Computed values

LaGeNO2 [Imma] by HSE06 => formation energy -1.85 eV/atom
BeCd3SeTe3 [P3m1, no. 156] by PET-OMAD-S+D3(BJ) (machine-learned potential) => formation energy -0.27 eV/atom
In4NPSb2 [I-4, no. 82] by LDA => formation energy -0.07 eV/atom
Li2SrO2 [P-3m1] by WC (remark: doubtful: it includes the strain energy of another functional's geometry) => formation energy -2.19 eV/atom